{"compound": "V2Co2RhPt", "space_group": "Pm", "method": "MACE-MPA-0 (machine-learned potential)", "excess enthalpy over a mechanical mixture of Cmmm V2Rh3Pt and Cmmm V2Co3Pt [meV per atom]": -4.090}